RPA@r²SCAN gives ReV (R$\bar{3}$m) a structural energy difference relative to the Imma form of 387.0 meV/atom.